{"compound": "FeRuZn6", "space_group": "No. 63", "method": "HSE12s", "remark": "not the ground state; doubtful: it includes the strain energy of another functional's geometry", "alloy formation enthalpy from the I4/mmm parent compounds RuZn3 and FeZn3 [meV per atom]": -43.30}
{"compound": "ordered Hf1.5Zr0.5O", "space_group": "No. 12", "method": "r²SCAN", "calculated density [g/cm³]": 11.84, "average distance from each atom to its closest neighbor [angstrom]": 2.263, "length of lattice vector a [angstrom]": 10.19, "b-axis length [angstrom]": 6.344, "lattice constant c [angstrom]": 7.645, "conventional unit cell angle β [deg]": 131.6}
{"compound": "MnFe7", "space_group": "Cmmm", "system": "(010) surface, 9.8 Å film", "method": "PBEsol", "remark": "doubtful", "mean density of states in a window of roughly ±0.2 eV centred on EF [states/eV per atom]": 1.101, "electron spin polarization in an energy window around EF [%]": 20.01, "largest atomic spin magnetic moment [μ_B]": 2.517}
{"compound": "In2ZrSe3", "space_group": "No. 11", "system": "Sb_{Se} center (3-fold site), 1 in 12", "method": "HSE06", "calculated gap between the highest occupied and lowest unoccupied levels [eV]": 0.000}
{"compound": "In4GaAsSb4", "space_group": "Imm2", "system": "(100) surface, 9.0 Å film", "method": "LDA", "remark": "doubtful: it includes the strain energy of another functional's geometry", "surface energy γ [J/m²]": 0.54}
{"compound": "Sc2Se3 (scandium(III) selenide)", "space_group": "No. 70", "system": "(010) surface, 10.7 Å film", "method": "PET-OMAD-S (machine-learned potential)", "surface energy γ [J/m²]": 0.47}
{"compound": "CoMn2TiO6", "space_group": "No. 146", "system": "Cd_{Mn} center (site 1 of 2), 1 in 8", "method": "N12", "net spin magnetisation per cell [μ_B]": 13, "largest atomic spin magnetic moment [μ_B]": 3.199}
{"compound": "VSnS4", "space_group": "No. 31", "method": "HSE06+D3(BJ)", "remark": "doubtful: it includes the strain energy of another functional's geometry", "E_form [eV atom⁻¹]": -0.77}
{"compound": "Fe2Pt2PdNi3", "space_group": "P4mm", "system": "neutral Ni-on-Fe antisite (next to 4 Ni, 4 Pd and 4 Pt), 32-atom cell, from the pure elements", "method": "r²SCAN", "formation energy E_f [eV]": 0.59}
{"compound": "rock-salt cadmium(II) sulfide", "space_group": "No. 225", "method": "HSE06", "calculated largest spacing between adjacent energy levels near the Fermi level [eV]": 1.177, "calculated gap between the highest occupied and lowest unoccupied levels [eV]": 1.177, "observed": "CdS (greenockite, P63mc): band gap 2.4 eV"}
{"compound": "Ni4Au2Si7 (001)", "space_group": "No. 12", "system": "7.5 Å film", "method": "r²SCAN", "surface energy γ [J/m²]": 1.95}
{"compound": "Si (silicon)", "space_group": "No. 206", "system": "Pd_{Si} center, 1 in 64", "method": "GFN1-xTB (tight binding)", "calculated gap between the highest occupied and lowest unoccupied levels [eV]": 0.000}